| Compound | Symmetry | Method | Real part of the dielectric constant at a wavelength of 633 nm | Im(ε) at 633 nm |
|---|---|---|---|---|
| La4YIn5 | P4/mmm | DFT-r2SCAN | -4.7 | 22 |
| LaScAu4 | P4/mmm | DFT-r2SCAN | -0.95 | 12 |
| Y8Sn3Te4S | R-3m | r2SCAN+rVV10 | 5.4 | 9.7 |
| Zn4InSn | F-43m | DFT-r2SCAN | -50 | 13 |
| TaNb2Au | P4mm | DFT-r2SCAN | -4.9 | 22 |
| CsV2OS2 | P4/mmm | DFT-r2SCAN | 8.1 | 0.73 |
| Ti3NSe | Cmcm | DFT-r2SCAN | -2.3 | 22 |
| CoGaGe2 | Cmcm | DFT-r2SCAN | 12 | 29 |
| Ca2MgAsN | P4/mmm | DFT-r2SCAN | 9.5 | 2.3 |
| LuRe2 | P63/mmc | DFT-r2SCAN | -4.3 | 32 |
| Ba4PdPt3 | Pmm2 | DFT-r2SCAN | 5.0 | 12 |
| Sc2Ni4Ga3 | Cmce | DFT-r2SCAN | -5.0 | 18 |
| ScZr2TaC4 | P2/m | DFT-r2SCAN | 3.9 | 15 |
| Hf2NbC3 | P-3m1 | DFT-r2SCAN | 6.5 | 7.6 |
| YZr2As3 | Immm | DFT-r2SCAN | 5.2 | 7.9 |
| Nb3Al2 | P4/mbm | DFT-r2SCAN | 5.8 | 20 |